{"formula": "AuAl2", "sg": "Fm-3m, no. 225", "case": "unsupported (110) film with a thickness of 0.42 nm, made, 2 atomic layers thick, [001] transport direction, T = 300 K", "xc": "PBEsol + non-self-consistent spin-orbit coupling on rescaled r²SCAN geometries", "remark": "not checked against measurements", "ballistic conductance per width [G₀/nm]": 3.46, "ballistic conductance per cross-sectional area [×10¹⁵ S/m²]": 0.632, "ratio to the bulk's ballistic conductance per area": 0.956, "ratio to the bulk's conductivity (at the same constant relaxation time)": 0.720}
{"formula": "Os2Al3", "sg": "I4/mmm", "case": "free-standing 0.71 nm thick (001) film, 5 atomic layers, both faces Al-terminated and cut 1.26 Å above the next Os layer, 300 K, current along [110]", "xc": "PBEsol + non-self-consistent spin-orbit coupling on rescaled r²SCAN geometries", "remark": "not checked against measurements", "ballistic conductance per width (Fermi level shifted by -0.2 eV) [G₀/nm]": 6.69, "ballistic conductance per width (Fermi level shifted by -0.1 eV) [G₀/nm]": 5.44, "ballistic conductance per width (Fermi level shifted by +0.1 eV) [G₀/nm]": 3.69, "ballistic conductance per width (Fermi level shifted by +0.2 eV) [G₀/nm]": 3.43}
{"formula": "Cu", "sg": "Fm-3m", "case": "free-standing 3.1 nm thick (111) film, 15 atomic layers, with 9 O atoms/nm² adsorbed in an ordered layer on the top face, 300 K, current along [1-21]", "xc": "PBEsol on rescaled r²SCAN geometries", "remark": "not checked against measurements; functionals differ widely on its moments", "ballistic conductance per width [G₀/nm]": 37.2, "ballistic conductance per cross-sectional area [×10¹⁵ S/m²]": 0.933, "ratio to the bulk's ballistic conductance per area": 0.820, "ratio to the bulk's conductivity (at the same constant relaxation time)": 0.635, "ratio to the clean film's ballistic conductance (along the same crystal direction)": 0.852}
{"formula": "Ta2N", "sg": "P-3m1, no. 164", "case": "unsupported (01-11) film with a thickness of 1.87 nm, made, slab of 24 atomic planes cleaved to leave Ta 0.18 Å above the underlying N plane on each face, conduction along [11-2-3] at 300 K", "xc": "PBEsol on rescaled r²SCAN geometries", "remark": "not checked against measurements", "ballistic conductance per width [G₀/nm]": 14.0, "ballistic conductance per cross-sectional area [×10¹⁵ S/m²]": 0.582, "ratio to the bulk's ballistic conductance per area": 0.683, "ratio to the bulk's conductivity (at the same constant relaxation time)": 0.379}
{"formula": "W", "sg": "Im-3m, no. 229", "case": "unsupported (111) film with a thickness of 0.46 nm, made, 5 atomic layers thick, [1-21] transport direction, T = 300 K", "xc": "DFT-r2SCAN", "remark": "not checked against measurements; very sensitive to the Fermi level", "ballistic conductance per width (Fermi level shifted by +0.2 eV) [G₀/nm]": 2.30}
{"formula": "Cu2Al3", "sg": "P-3m1, no. 164", "case": "unsupported (10-10) film with a thickness of 1.14 nm, made, conduction along [1-210] at 300 K, 10 layers of atoms, each face ending in aluminum", "xc": "PBEsol on rescaled r²SCAN geometries", "remark": "not checked against measurements", "ballistic conductance per width (Fermi level shifted by -0.2 eV) [G₀/nm]": 10.4, "ballistic conductance per width (Fermi level shifted by -0.1 eV) [G₀/nm]": 9.79, "ballistic conductance per width (Fermi level shifted by +0.1 eV) [G₀/nm]": 9.31, "ballistic conductance per width (Fermi level shifted by +0.2 eV) [G₀/nm]": 10.5}
{"formula": "Re", "sg": "P6_3/mmc, no. 194", "case": "unsupported (10-10) film with a thickness of 0.72 nm, made, 6 atomic layers thick, both Re surface layers 0.80 Å above the subsurface layer as cut, current in the [0001] direction at 300 K", "xc": "RPBE on rescaled r²SCAN geometries", "remark": "not checked against measurements", "ballistic conductance per width [G₀/nm]": 9.97, "ballistic conductance per cross-sectional area [×10¹⁵ S/m²]": 1.07, "ratio to the bulk's ballistic conductance per area": 0.717, "ratio to the bulk's conductivity (at the same constant relaxation time)": 0.402}
{"formula": "NbP", "sg": "I4_1md, no. 109", "case": "unsupported (112) film with a thickness of 0.66 nm, made, [11-1] transport at 300 K, asymmetrically terminated film of 6 atomic planes, Nb-terminated top side decorated with ordered Cl adatoms at an areal density of 3.4 nm⁻²", "xc": "PBEsol + non-self-consistent spin-orbit coupling on rescaled r²SCAN geometries", "remark": "not checked against measurements; functionals differ widely on its moments", "ballistic conductance per width (Fermi level shifted by -0.2 eV) [G₀/nm]": 1.83, "ballistic conductance per width (Fermi level shifted by -0.1 eV) [G₀/nm]": 1.91, "ballistic conductance per width (Fermi level shifted by +0.1 eV) [G₀/nm]": 2.61, "ballistic conductance per width (Fermi level shifted by +0.2 eV) [G₀/nm]": 1.87}
{"formula": "Pd2Al3", "sg": "P-3m1, no. 164", "case": "unsupported (11-20) film with a thickness of 1.05 nm, made, 5 atomic layers thick, [1-100] transport direction, T = 300 K", "xc": "DFT-r2SCAN", "remark": "not checked against measurements", "ballistic conductance per width [G₀/nm]": 6.56, "ballistic conductance per cross-sectional area [×10¹⁵ S/m²]": 0.482, "ratio to the bulk's ballistic conductance per area": 0.880, "ratio to the bulk's conductivity (at the same constant relaxation time)": 0.535}
{"formula": "Al3Zr", "sg": "I4/mmm, no. 139", "case": "unsupported (101) film with a thickness of 2 nm, made, D0_23 structure, 41-layer slab, both surfaces Al-terminated, cut plane 0.49 Å above the next Al layer, T = 300 K, current along [1-1-1]", "xc": "RPBE on rescaled r²SCAN geometries", "remark": "not checked against measurements", "ballistic conductance per width [G₀/nm]": 5.77, "ballistic conductance per cross-sectional area [×10¹⁵ S/m²]": 0.221, "ratio to the bulk's ballistic conductance per area": 0.726, "ratio to the bulk's conductivity (at the same constant relaxation time)": 0.304}
{"formula": "Al3Ir", "sg": "P63/mmc", "case": "free-standing 1.94 nm thick (10-10) film, 16 atomic layers, both faces Al-terminated, 300 K, current along [1-210]", "xc": "DFT-r2SCAN", "remark": "not checked against measurements; partly reconstructed from the ideal cut", "ballistic conductance per width [G₀/nm]": 9.17, "ballistic conductance per cross-sectional area [×10¹⁵ S/m²]": 0.366, "ratio to the bulk's ballistic conductance per area": 1.56, "ratio to the bulk's conductivity (at the same constant relaxation time)": 1.64}
{"formula": "WSi2", "sg": "I4/mmm, no. 139", "case": "unsupported (110) film with a thickness of 4.09 nm, made, 18 atomic layers thick, [1-10] transport direction, T = 300 K", "xc": "DFT-r2SCAN", "remark": "not checked against measurements", "ballistic conductance per width (Fermi level shifted by -0.2 eV) [G₀/nm]": 10.6, "ballistic conductance per width (Fermi level shifted by -0.1 eV) [G₀/nm]": 8.94, "ballistic conductance per width (Fermi level shifted by +0.1 eV) [G₀/nm]": 12.5, "ballistic conductance per width (Fermi level shifted by +0.2 eV) [G₀/nm]": 12.4}